## V4Fe4Ga7 [I4/mmm]
PBE results
volume: 13.8 A^3/atom

## monoclinic Ag1 Cu5 Sn2 [Pm, no. 6]
PET-MAD-S 1.6 (machine-learned potential) results
volume: 14.9 A^3/atom